Computed values

r²SCAN gives IrRhCoCu (space group #156) (parallel spins) a density of states within about 0.4 eV of the Fermi energy of 0.755 states/eV per atom, a near-E_F spin polarization of -11.27 % and a largest single-site spin moment (m_max) of 2.109 μ_B.
revTPSS gives W2Re2S5Te3 (space group #156) (-2% equibiaxial strain in (0001)) a density of states within about 0.4 eV of the Fermi energy of 0.318 states/eV per atom.
GGA-PBEsol gives In3N2Sb (space group #157) (uniaxial [0001] strain of +2%, laterally clamped) a density of states within about 0.4 eV of the Fermi energy of 0.238 states/eV per atom, a strain-induced change in total energy of 3.515 meV per atom and a tension-positive uniaxial stress of 2.801 GPa.
HSE12s predicts that Ca4Ni4Si3Ge (space group R3) has a density of states within about 0.4 eV of the Fermi energy of 0.261 states/eV per atom.